LaNbS4 in I41/a by PBEsol -> hole conductivity effective mass (directional harmonic mean) 0.937 m₀
Bi2S3 in R-3m by PBEsol (remark: doubtful: the average over energy may be far from the value at the Fermi level itself, and can even change the other way) -> near-Fermi-level density of states (DOS, window half-width ≈ 0.2 eV) 0.234 states/eV per atom
Pt4Ni5 in I4/mmm, -0.8% biaxial strain in the (001) plane by BEEF-vdW -> net spin moment 0.52 μ_B/atom
Hf2TaWS8 in P3m1 by rVV10 (remark: without LO-TO splitting) -> highest-frequency Γ mode without LO–TO splitting 343 cm⁻¹